Calculated properties

| formula | symmetry | system | theory | remark | result |
|---|---|---|---|---|---|
| ZrNi2Si2 | I4/mmm | +4.5% [100]/[001] shear strain | r2SCAN+rVV10 | - | N(E) within ~0.2 eV of E_F 0.545 states/eV per atom; elastic strain energy 9.159 meV per atom; shear stress 4.837 GPa |
| LaAu2Li2 | I4/mmm | +1.6% equibiaxial strain in (001), other strain components zero | WC | - | N(E) within ~0.2 eV of E_F 0.497 states/eV per atom |
| Pd3SeS3Te2 | P3m1 | same cell size and shape as Pt3SeS3Te2 | SCAN | - | N(E) within ~0.2 eV of E_F 0.414 states/eV per atom |
| CaLaSe2 | P4/mmm | -0.75% (001) biaxial strain | DFT-LDA | - | N(E) within ~0.2 eV of E_F 0.288 states/eV per atom; average Fermi velocity 8.391 10⁵ m/s; elastic strain energy 1.755 meV per atom; avg. in-plane stress (+ = tension) -1.475 GPa |
| TiCo4Ge3 | I4/mmm | - | r2SCAN meta-GGA | - | N(E) within ~0.2 eV of E_F 0.246 states/eV per atom; spin polarisation near the Fermi level 72.86 %; largest local magnetic moment (spin contribution) 1.082 μ_B |
| Ti4MoPt3 | P4/mmm | - | LAK | - | N(E) within ~0.2 eV of E_F 0.954 states/eV per atom |
| 1T-titanium diselenide | - | - | vdW-DF | - | N(E) within ~0.2 eV of E_F 0.279 states/eV per atom; average Fermi velocity 2.721 10⁵ m/s |
| MnNbCo4 | F-43m | - | DFT-LDA | - | N(E) within ~0.2 eV of E_F 1.204 states/eV per atom; spin polarisation near the Fermi level -45.80 %; largest local magnetic moment (spin contribution) 3.125 μ_B |
| SrMg2Hg2 | I4/mmm | +0.8% (100) biaxial strain | HSE06 hybrid DFT | - | N(E) within ~0.2 eV of E_F 0.495 states/eV per atom |
| AgNi2AlTe4 | I-42m | - | r2SCAN meta-GGA | - | N(E) within ~0.2 eV of E_F 0.668 states/eV per atom; shear modulus (VRH average) 12.32 GPa; isotropic Young's modulus in the Voigt–Reuss–Hill (VRH) scheme 34.62 GPa; elastic stiffness c11 72.20 GPa; elastic stiffness c12 53.35 GPa; elastic stiffness c13 56.65 GPa |
| Ni2Pt | P-3m1 | - | WC | - | N(E) within ~0.2 eV of E_F 1.566 states/eV per atom; average Fermi velocity 2.809 10⁵ m/s; spin polarisation near the Fermi level -73.01 %; largest local magnetic moment (spin contribution) 0.736 μ_B |
| PdAuGa2 | P4/mmm | - | GGA-PBEsol | - | N(E) within ~0.2 eV of E_F 0.275 states/eV per atom |
| TiNb6In | Amm2 | under 1.5 GPa | GGA-PBEsol | - | N(E) within ~0.2 eV of E_F 0.916 states/eV per atom |
| NbMoRuNi | F-43m | - | r2SCAN meta-GGA | - | N(E) within ~0.2 eV of E_F 1.312 states/eV per atom; average Fermi velocity 2.292 10⁵ m/s |
| URe2 | Fd-3m | - | PBEsol+SOC | doubtful | N(E) within ~0.2 eV of E_F 2.124 states/eV per atom; largest local magnetic moment (spin contribution) 0.085 μ_B; max. abs. orbital moment on a single atom 0.094 μ_B |
| Cs2Zn2SbP | P-6m2 | same cell size and shape as Cs2Zn2AsP | r2SCAN meta-GGA | - | N(E) within ~0.2 eV of E_F 0.064 states/eV per atom |
| CrPt2 | Immm | - | r2SCAN+rVV10 | not the ground state; doubtful | N(E) within ~0.2 eV of E_F 0.824 states/eV per atom; average Fermi velocity 3.809 10⁵ m/s |
| AmO2 | Fm-3m | - | LDA+U | doubtful | N(E) within ~0.2 eV of E_F 0.560 states/eV per atom; average Fermi velocity 3.122 10⁵ m/s; spin polarisation near the Fermi level 100 % |
| BaAuAg | C2/m | -0.75% [100] uniaxial strain | r2SCAN meta-GGA | - | N(E) within ~0.2 eV of E_F 0.372 states/eV per atom; elastic strain energy 0.246 meV per atom; uniaxial tensile stress (negative in compression) -0.357 GPa |
| Ge6Si3C | R3m | -1.2% (0001) biaxial strain | vdW-DF | - | N(E) within ~0.2 eV of E_F 0.052 states/eV per atom |
| Ir3Si | I4/mcm | +4.5% (001) biaxial strain | r2SCAN meta-GGA | - | N(E) within ~0.2 eV of E_F 0.810 states/eV per atom; elastic strain energy 69.35 meV per atom; avg. in-plane stress (+ = tension) 15.32 GPa |
| AgF2 | Cmce | - | rMGGAC | doubtful: a missing or small moment may come from starting with too little spin, or none | N(E) within ~0.2 eV of E_F 0.553 states/eV per atom |
| SnGe2SeTe2 | P-3m1 | +3% equibiaxial strain in (11-20), other strain components zero | GGA-PBEsol | - | N(E) within ~0.2 eV of E_F 0.030 states/eV per atom; elastic strain energy 17.84 meV per atom; avg. in-plane stress (+ = tension) 3.513 GPa |
| ordered Sn0.25Ge0.75 | R3m | under 0.5 GPa | optPBE-vdW | - | N(E) within ~0.2 eV of E_F 0.057 states/eV per atom |